Calculated properties

Task: estimate the r²SCAN+rVV10 result for P3 Sc2 Y2 Zr1 in P2₁/m.
Answer: maximum on-site magnetic moment 0.29 μ_B, magnetization 0.00 T, spin polarization ratio at the Fermi energy (absolute value) 0.00 % and energy by which FM order is favored over the best competing order -26 meV per magnetic atom

Task: estimate the r²SCAN+U result for the (01-12) surface of La2MgGeO6 in R3 (remark: may be polar).
Answer: surface energy γ 1.6 J m⁻²

Q: What does HSE give for O5 Ru1 V2 in P2₁/c?
A: The average volume per atom is 10 A^3/atom.

Task: estimate the HSE result for ScAl3C3 in Pnma.
Answer: calculated smallest valence-to-conduction band separation at the same k-point 1.02 eV

Q: What does r²SCAN give for a (102) slab of Ba2 Cu3 O7 Sr1 in Pmmm?
A: The surface energy γ is 0.9 J m⁻².

Q: What does r²SCAN+rVV10 give for Ag2 Cu1 P1 in P6₃cm?
A: The calculated bandgap energy is 0.0 eV.

Task: estimate the r²SCAN result for Hf2 Nb1 O6 in P2₁/c.
Answer: average volume per atom 12 A^3/atom

Task: estimate the r²SCAN+rVV10 result for S1 Sb2 Se3 Sn1 in Pnma.
Answer: average volume per atom 27 A^3/atom

Q: What does r²SCAN give for Cu5 Ti1 in F4̄3m?
A: The elastic shear modulus is 68 GPa and the E-modulus is 179 GPa.

Task: estimate the r²SCAN result for Cd4TlBiAs4 in P2/m.
Answer: ρ 7.53 g/cm³, E_compound − E_competing phases 41 meV per atom, E_coh 2.12 eV/atom and DOS at E_F 0.04 per eV per atom

Task: estimate the r²SCAN result for Cu2 Mn6 Ti3 Zr1 in P3m1.
Answer: average volume per atom 15 A^3/atom

Q: What does HSE give for As2 Ba2 Mn2 Te5 Zn4 in I4̄m2?
A: The maximum on-site magnetic moment is 4.27 μ_B, the magnetization is 0.00 T and the energy by which FM order is favored over the best competing order is -294 meV per magnetic atom.

Q: What does r²SCAN+U give for SrLaFeMoO6 in P21/m?
A: The bulk modulus B is 172 GPa.

Task: estimate the a fit to the RPA's screening (on r²SCAN's bands) result for rock-salt MgSe in Fm-3m.
Answer: inverse screening length 1.23 Å⁻¹

Q: What does r²SCAN+rVV10 give for the (0001) surface of Sr3As4O12Cl2 in P-3?
A: The ionisation energy is 7.9 eV.

Task: estimate the r²SCAN result for Fe6 Zn1 in C2/m (remark: the magnetic order is undecided).
Answer: magnetic moment per atom 2.3 μ_B/atom